DFT results

formula; symmetry; theory; remark; result
tetragonal Cs2HgO2 (110)/hexagonal ZnO (11-20) heterostructure; -; r²SCAN+rVV10 with HSE06 band edges; -; "hole barrier from Cs2HgO2 into ZnO 0.156 eV; electron barrier from ZnO into Cs2HgO2 1.04 eV"
cubic YPd3 (111) on top of rhombohedral Sb2Te3 (0001); -; r²SCAN+rVV10; this method failed a lab check: work of separation; work of separation per unit area 1.37 J m-2
Sn (100)/SnO2-ended BaSnO3 (001) interface; -; r²SCAN+rVV10; -; equilibrium interfacial distance d0 2.15 Å
bilayer with PtSeS on top of WS2; -; r²SCAN+rVV10 with HSE06 band edges; -; electron barrier from WS2 into PtSeS -0.771 eV
tetragonal Mo3B2 (100) on top of orthorhombic ThS2 (001), coincidence cell 2; -; r²SCAN+rVV10; -; "closest atomic contact across the interface 2.38 Å; interfacial dipole 0.853 eV"
AsTeSe2; P1; r²SCAN+D4; -; "elastic shear modulus 4 GPa; modulus of elasticity in tension 11 GPa"
Os (0001)/Mo-ended MoC (0001) interface; -; r²SCAN+rVV10; -; "interface separation energy 5.83 J m-2; work of adhesion (capped at twice the metal surface energy) 5.83 J m-2; equilibrium contact angle 53.2 deg; equilibrium interfacial distance d0 2.27 Å"
amorphous Hf2Y2O7 deposited on GaN; -; r²SCAN with hybrid band edges; "a learned potential made the glass; this method failed a lab check: barrier for electrons"; electron barrier from GaN into Hf2Y2O7 1.73 eV
orthorhombic OsP2 (101)/rock-salt LiI (100) heterostructure; -; r²SCAN+rVV10 with HSE06 band edges; -; "hole barrier from OsP2 into LiI 1.65 eV; electron barrier from LiI into OsP2 -1.93 eV"
pyrite-type RuSe2 (100)/tetragonal AgGaS2 (101) heterostructure; -; r²SCAN+rVV10 with HSE06 band edges; -; "hole barrier from RuSe2 into AgGaS2 -0.0525 eV; electron barrier from AgGaS2 into RuSe2 -1.10 eV"
rhombohedral KLaS2 (0001)/rhombohedral KNdS2 (0001) heterostructure, coincidence cell 3; -; r²SCAN+rVV10 with HSE06 band edges; 4f levels left out; "hole barrier from KLaS2 into KNdS2 -0.124 eV; electron barrier from KNdS2 into KLaS2 0.249 eV"
Cmcm AgCuS(100) on R-3m KYS2(0001); -; r²SCAN+rVV10 with HSE06 band edges; -; "hole barrier from AgCuS into KYS2 0.153 eV; electron barrier from KYS2 into AgCuS -1.97 eV"
P213 CoSi(100) on C2/c Bi2Se3O10(110); -; r²SCAN+rVV10 with HSE06 band edges; this method failed a lab check: a barrier's change between two metals on one substrate; "Schottky barrier to the conduction band 1.43 eV; Schottky barrier to the valence band 3.26 eV"
MoS2 on PtTe2; -; r²SCAN+rVV10; -; "interface binding energy 16.0 meV/Å²; interlayer distance d 3.57 Å; interfacial dipole 0.0937 eV"
trigonal CaMg2Sb2 (0001) on top of rhombohedral Sb2TeSe2 (0001); -; r²SCAN+rVV10; -; "work of separation per unit area 0.389 J m-2; closest atomic contact across the interface 3.09 Å"
interface between NiSi and SiGe (001); -; r2SCAN; -; γ_int 1.49 J m-2